At the r²SCAN level, Cs4Li4Te3S (I4mm, tetragonal) shows an orientationally averaged effective hole mass (harmonic average) of 0.904 m0. According to r2SCAN+D3(BJ), PtSeTe (P-3m1, trigonal) (under uniaxial strain of -1.5% in the [1-100] direction) has a lattice parameter a of 3.864 Å, a length of lattice vector c of 10.32 Å, a D_calc of 9.905 g/cm^3, a mean distance to the closest neighbouring atom of 2.600 Å, a d_min(Te–first shell) of 2.656 Å and a longest Te–X distance (X = first-shell neighbor) of 2.665 Å.